DFT results

## rhombohedral MoSiC$_{2}$ (R3m), +2.4% isotropic strain within the (10-10) plane
DFT-PBE results
calculated electronic band gap: 0.00 eV